First-principles data

SiI3N(C(CH3)(NCH(CH3)2))(CH(CH3)2) on Si-terminated NiSi2(111); rev-vdW-DF2 (remark: a lower, chelated state may have been missed); r_max(C–C), adsorbate-internal bonds: 1.53 Å; longest intra-adsorbate C-N bond length: 1.50 Å; intramolecular N–Si bond length of the adsorbed species: 1.71 Å; longest intra-adsorbate Si-I bond length: 2.51 Å
rhodium metal (Rh) (Fm-3m), La in solid solution; RPBE on r2SCAN geometries (remark: the same calculation in r2SCAN missed its lab check on differences between solutes); equilibrium activation energy for diffusion by the vacancy mechanism, relative to its most stable site: 2.52 eV
gas-phase dissociative ionization e⁻ + SiH3(NsBu2) → SiH3⁺ + NsBu2 + 2 e⁻; B2GP-PLYP-D3(BJ)//ωB97X-D3(BJ) (remark: not checked against measurements); thermochemical onset at 0 K: 11.71 eV
w-aluminum nitride, carbon interstitial, charge +2, atom: C with 1 N at 1.19 Å and 1 Al at 1.92 Å, part of the defect; r2SCAN; C Bader charge q (ground state): 0.67 e
scandium trialuminide (Al3Sc) (Pm-3m), L12 structure, in shear on (111) along [1-10], other stresses relaxed; r2SCAN; strain normal to the shear plane at 19.9% shear strain: 3.8 %; strain normal to the shear plane at 21% shear strain: 4.1 %; strain normal to the shear plane at 22.8% shear strain: 4.5 %; strain normal to the shear plane at 24.5% shear strain: 4.7 %
substrate-free HfO2 film 2 cation layers thick, cut parallel to the (001) plane of the antipolar Pbca crystal, indices based on a 10.0 × 5.2 × 5.0 Å unit cell, bare surfaces; r2SCAN+rVV10 (remark: not checked against measurements; the film left that phase as it relaxed, and what it became depends on the search); surface excess energy per unit area relative to the parent crystal, averaged over both sides: 1.742 J m-2; E_rel (reference: bulk monoclinic P21/c): 1438.2 meV per cation; absolute electrostatic potential energy difference between the vacuum regions on either side of the slab: 0.00 eV
Zn-doped Σ3 (112)[1-10] symmetric tilt grain boundary of fcc Cu, substitutional solute on the Cu site, 3.19 atoms nm⁻²; r2SCAN + Landauer transport (remark: this method missed its lab check on pure metals' clean boundaries; may not be converged); additional specific resistance due to the solute: 0.017 fΩ m²; resistance-area product: 0.122 fΩ m²; mean electron reflection probability: 12.1 %; areal Landauer conductance: 0.9911 ×10¹⁵ S/m²
missing oxygen atom in amorphous In-Ga-Zn oxide with In, Ga and Zn in the atomic ratio 3:2:1, simulation cell of 174 atoms, sample ID 5; r2SCAN (remark: a learned potential made the glass; not checked against measurements); mean energy over all O sites relative to the most stable form found, charge +2, each only locally relaxed: 1.18 eV; standard deviation of the energy over all oxygen sites, charge +2, each only locally relaxed: 0.61 eV
one Pb atom on free-standing pristine monolayer 1T-ZrS2, where it lands; r2SCAN+rVV10; Bader effective charge of Pb, positive for electron loss: 1.08 e; minimum Pb–S distance: 2.68 Å; minimum Pb–Zr distance: 3.50 Å
the reaction RuH2* + H* → RuH* + H2* on Ru(0001); rev-vdW-DF2 (remark: this method puts whole depositions too far uphill); reaction energy for separately adsorbed reactants and products: 0.57 eV
β-Si3N4 (P63/m), As on N's site, charge 0, on the N site with 3 Si at 1.73 to 1.74 Å, atom: Si with 3 N at 1.72 to 1.75 Å and 1 As at 2.19 Å, 2.2 Å from the defect; r2SCAN ΔSCF (remark: such values missed their lab check; the frozen core may make Si's shifts 10 to 20% too large); binding-energy shift of the Si 2p photoemission peak from its position in the defect-free material: -0.75 eV; Si 2p initial-state CLS vs. defect-free bulk: -0.39 eV; core-hole screening component of the silicon 2p XPS chemical shift vs. the defect-free crystal: -0.36 eV
[Co(C5H7O2)(OH)(H2O)2] in water, trigonal bipyramidal, quartet, ligand bound by 2 carbonyl O; ligand, in any protonation state: acetylacetonate; B3LYP-D4/C-PCM with no outer waters; oxygen–hydrogen bond length for the most positive hydrogen: 0.971 Å; vibrational ZPE: 452.1 kJ mol⁻¹; coordination number of Co: 5
gas-phase reaction MoH6 + NH3 → MoH5(NH2) + H2; ωB97M(2)//PBE0-D3(BJ) (remark: not checked against measurements); reaction enthalpy change, ΔH_rxn (298 K): -95.4 kJ mol⁻¹
4H-silicon carbide, native carbon interstitial, 4H polytype, charge +1, spin 1/2, about C1 symmetry, nucleus: C with 1 C at 1.31 Å and 2 Si at 1.82 to 1.83 Å, part of the defect and with the most spin; r2SCAN on HSE06 geometries (remark: in a test radical the isotropic part was over 25% off the all-electron value); isotropic HFCC for ¹³C: 74.4 MHz; axial component b of the carbon-13 hyperfine tensor (A∥ = a + 2b): 50.8 MHz
decomposition of adsorbed Co(CH3)Cl to adsorbed CoCl and adsorbed CH3 on the Co(0001) surface; rev-vdW-DF2; Co-C bond length in the transition state (breaking bond): 2.66 Å; TS imaginary mode frequency with a frozen slab (absolute value): 205 cm⁻¹; net adsorbate charge at the transition state from Bader analysis: -0.52 e; zero-point vibrational energy correction to the forward reaction barrier: -0.04 eV
the gas-phase dissociative electron attachment e⁻ + SbO2 → SbO⁻ + O; ωB97M-V//ωB97X-D3(BJ) (remark: not checked against measurements); thermochemical onset at 0 K: 1.50 eV
clean TiN (100) facet, reaction [C5H4N]* + Ru(chd)(CO)3 → [C5H4N]Ru(chd)(CO)2* + CO (Ru(chd)(CO)3 = tricarbonyl(1,3-cyclohexadiene)ruthenium) at a full inhibitor layer of pyridine (bound by pyridine → C5H4N* + ½ H2; 4.5 per nm²), less one molecule per cell,, 10 Pa gas pressure, 1.78 nm² cell; transition-state theory on rev-vdW-DF2//r2SCAN+rVV10 (remark: not checked against measurements; a by-product's leaving isn't counted; a spectator ligand has slipped on or left its metal; from a constrained structure, not a true saddle; other bonds change too; with estimated vibrations); log10 of the net rate per site in s⁻¹ at 150 °C, for this reaction in the absence of competing ones: -31.9; log10 of the net rate per site in s⁻¹ at 250 °C, for this reaction in the absence of competing ones: -26.4; log10 of the net rate per site in s⁻¹ at 350 °C, for this reaction in the absence of competing ones: -22.6
aqueous reaction HF + H8O6Si4 (SMILES O[Si]1(O)O[SiH2]O[SiH2]O[SiH2]O1) → SiF(OH)2(OSiH2OSiH2OSiH2OH), non-ionized species at 1 mol·L⁻¹ in pure water, solvent not modeled explicitly; PBE0-D3(BJ)/SMD//B3LYP-D4 (remark: checked against only a few measurements; the continuum hydrates HF too weakly); reaction Gibbs energy ΔrG at 25 °C: -5.5 kJ mol⁻¹
amorphous In-Ga-Zn oxide (In:Ga:Zn = 1:1:2), O atom (neighbours Zn at 1.90 Å (which has 4 O), Zn at 1.93 Å (4 O), In at 2.14 Å (5 O)), defect-free, quenched sample 5; LAK ΔSCF on r2SCAN geometries (remark: not checked against measurements; a learned potential made the glass); O 1s XPS binding energy shift vs. the mean over O atoms in the defect-free film: -0.97 eV
C at the coincidence interface of Cu(111) with Al-terminated wurtzite AlN(0001), one solute atom per 0.72 nm², matched at 13:9 surface cells, rotated by 13.9°, AlN strained by -2.2% and -2.2%; RPBE (remark: the same calculation in r2SCAN missed its lab check; an idealized interface, with no sites tried inside the AlN; the conductor would break within itself first); change in Griffith work of interfacial separation per solute atom (Rice-Wang, negative if embrittling), solute on the copper fracture surface: 0.41 eV
disilicon dinitride oxide (Si2N2O) (Cmc2_1), oxygen vacancy, charge +2, atom: O with 2 Si at 1.62 Å, 3.3 Å from the defect; PBEsol ΔSCF on r2SCAN geometries (remark: such values missed their lab check); binding-energy shift of the O 1s photoemission peak from its position in the defect-free material: 1.29 eV
the aqueous cleavage of the Si-Si bond of SiH(OH)-SiH2 in the ring SiH(OH)(SiH2)4 (a cluster model of amorphous silicon) by HF, 3 further explicit waters, etchant at 1 mol/L, associative path; ωB97M-V/SMD//B3LYP-D4 (remark: this method missed its lab check); Gibbs free energy of the reactant complex relative to the separated reactants at 25 °C: 19.3 kJ mol⁻¹; free energy of activation from the separated reactants to the first transition state at 25 °C (Si–F bond formation with 2 hydrogen transfers): 54.3 kJ mol⁻¹; ΔG of the first intermediate (adduct) vs. separated reactants at 25 °C: 48.1 kJ mol⁻¹; Gibbs energy change from the separated reactants to transition state 2 (Si–Si bond scission) at 25 °C: 66.1 kJ mol⁻¹; relative free energy of the bond-cleaved second intermediate bearing a new group on its center (25 °C, sum of isolated reactants set to zero): 52.2 kJ mol⁻¹; ΔGPC relative to isolated reactants (T = 25 °C): -99.7 kJ mol⁻¹
H interstitial in an electrode/dielectric/electrode stack of amorphous HfO2 between Ti3AlC(001), in the electrode, 4.0 Å from interface 1, 7.2×10¹³ cm⁻²; r2SCAN (remark: one site in one model; the oxide holds a little charge at the Fermi level; only its sign was checked against measurements); change in n-type Schottky barrier height, ΔSBH_n (positive with rising EWF): 0.02 eV
w-Al0.75Sc0.25N with Be at 18.8% of the metal sites and charge-balancing vacancies at 6.25% of the N sites, relaxed lattice parameters and positions (zero stress), one Al27Sc12Be9N45 SQS, no configurational averaging; LDA (remark: the same calculation in HSE06 missed its lab check); calculated E_gap (counting any defect levels): 2.0 eV
gaseous NsBu2, name: di-sec-butylaminyl radical; ωB97X-D3(BJ); shortest C–H bond: 1.101 Å; longest C–H bond length: 1.111 Å; shortest C–C bond distance: 1.526 Å; longest C–C bond distance: 1.537 Å; d(C-N): 1.448 Å
corundum (aluminum oxide), chlorine–vacancy complex (Cl_O–V_Al), charge -1, spin 1/2, about C1 symmetry, nucleus: Al with 6 O at 1.85 to 1.97 Å, 4.0 Å from the atom with the most spin; HSE06 (remark: the isotropic part lacks core polarization); ²⁷Al isotropic hyperfine coupling constant: 4.15 MHz; axial hyperfine coupling constant b of ²⁷Al with A∥ = a + 2b: 1.58 MHz
an intermediate of the gas-phase ligand exchange VOCl3 + BH3 → VH(O)Cl2 + BH2Cl, singlet, with both the old and the new bonds; PW6B95-D3(BJ)//ωB97X-D3(BJ) (remark: not checked against measurements); relative enthalpy at 298 K (vs. separated reactants): -57.6 kJ mol⁻¹
O vacancy near the amorphous Al2O3/amorphous In3GaZn2O8 interface, z = 5.2 Å into amorphous Al2O3, with z = 0 at interface 1; TASK (remark: one site in one model; shallow levels aren't counted; a nearby site is lower; a lower state of another sort isn't counted; a lower structure may be missing); stable charge state q for any EF in the a-In3GaZn2O8 gap: 2 e
bare (110) face of tungsten, reaction Hf(NMe2)4 → C8H23HfN4* + H* (by C-H scission; Hf(NMe2)4 = tetrakis(dimethylamido)hafnium) at a full inhibitor layer of 3-hexyne (bound by hexyne → C6H9* + ½ H2; 3.4 per nm²), less one molecule per cell,, in-plane cell area 1.48 nm²; r2SCAN+rVV10; reacting C···H separation at the transition state: 1.57 Å; reacting H···W separation at the transition state: 1.94 Å; reacting C···W separation at the transition state: 2.55 Å
O-deficient, Al-doped monoclinic Hf0.5Zr0.5O2 (P21/c), 6.25% of cation sites holding Al and 1.56% of O sites empty for charge neutrality, relaxed lattice parameters and positions (zero stress), one Hf15Zr15Al2O63 SQS, no configurational averaging; r2SCAN (remark: not checked against measurements); tr(ε∞)/3: 4.58
TiO2 in the amorphous state, reaction Ti-O + H2 → Ti-H + H-O of one molecule with one Ti-O bond, representative scissile bond of 1.92 Å, attacked Ti center 6-fold coordinated by O, departing O 3-fold by Ti, angled 102° and 160° from that bond; r2SCAN+rVV10 (remark: a learned potential made the glass; other bonds change too; reducing the cations instead may be far more favourable; the attacked bond doesn't fully break); zero-point contribution to the energy of reaction (referenced to the isolated molecule and pristine glass): 0.28 eV
amorphous SiO2 surface bearing 4.1 OH groups per nm², reaction O-H* + Mo(C6H6)2 → O-Mo(C6H6)(C6H6·H)* at a full inhibitor layer of bis(dimethylamino)dimethylsilane (bound by SiMe2(NMe2)2 + H* → SiC4H12N* + C2H7N; 2.1 per nm²), less one molecule per cell,, in-plane cell area 1.45 nm²; r2SCAN+rVV10 (remark: not checked against measurements; a spectator ligand has slipped on or left its metal; one patch of a glass that a learned potential made; the reference layer relaxed to a lower form; the slab has a lower form); energy barrier with respect to the adsorbed state: 2.03 eV